When Co3ZnF8 (P2/m) (+1.5% [010] uniaxial strain) is calculated with PET-OMat-S (machine-learned potential), the energy relative to the unstrained cell is 1.000 meV/atom and the uniaxial stress, positive in tension is 1.737 GPa.